Within r2SCAN, V2Pd9Cu in P4/mmm is found to have a Cu quadrupolar coupling magnitude of 4.13 MHz and a highest ν_NQR(Cu) of 2.07 MHz. Within r²SCAN+U, KCoTiO4 in I-4 is found to have an effective mass of electrons in the (001) plane of 40 m_e. NbAt2Cl2 in Immm was studied in r²SCAN+rVV10, where its Nb 4d PDOS per atom integrated over occupied states equals 3.9, its At 6p PDOS per atom integrated over occupied states equals 5.0, its occupied At 6p band center relative to the valence band maximum equals -1.97 eV, its Cl 3p PDOS per atom integrated over occupied states equals 5.3 and its occupied Cl 3p band center relative to the valence band maximum equals -3.24 eV. BaPdCr2O8 in #147 was studied in r2SCAN, where its density of states effective mass for electrons equals 10 m_e, its conduction band effective density of states Nc at room temperature equals 8.1e+20 per cm³, its gap to the next-higher conduction band in the same spin channel equals 0.00 eV, its absolute energy difference between the majority- and minority-spin conduction band edges equals 0.45 eV, its hole effective mass mh* equals 3.2 m_e and its valence-band density-of-states effective mass equals 3.7 m_e. CuNb4Te2Se6 in #12 was studied in HSE06, where its calculated bandgap equals 0.00 eV. Rb2PaPuSe4 in #10 was studied in r²SCAN+rVV10, where its net magnetic moment μ equals 0.88 μB per atom. YNi6Ge4 in P-6m2 was studied in r2SCAN, where its stiffness coefficient c11 equals 239 GPa, its stiffness coefficient c12 equals 138 GPa, its stiffness coefficient c13 equals 116 GPa, its stiffness coefficient c33 equals 256 GPa and its stiffness coefficient c44 equals 66.3 GPa. Within r²SCAN+rVV10, PtBr2 in #166 is found to have an effective mass of electrons in the (001) plane of 1.9 m_e and an electron effective mass along the c axis of 1.8 m_e. Within r2SCAN, cubic Laves phase NbBe2 is found to have a compression modulus of 159 GPa. Cu6CrO8 in #200 was studied in r²SCAN+U, where its K/G equals 3.91, its longitudinal speed of sound equals 6.19 km/s, its transverse wave speed cT equals 2.70 km/s, its average sound speed v_avg equals 3.05 km/s, its Debye temperature equals 416 K and its κ_min equals 1.4 W/m·K. ZnSb in P-1 was studied in r²SCAN+rVV10, where its small-sphere absorption in water over the 400–700 nm range equals 7.4 μm²/μm³ and its small-sphere absorption in water over the 700–1350 nm range equals 2.3 μm²/μm³. KRhPu2S4 in #63 was studied in r2SCAN, where its Rh-4d N(EF) per eV per Rh atom equals 0.85, its Pu-6d N(EF) per eV per Pu atom equals 0.24, its Pu-5f N(EF) per eV per Pu atom equals 2.34 and its S-3p N(EF) per eV per S atom equals 0.14.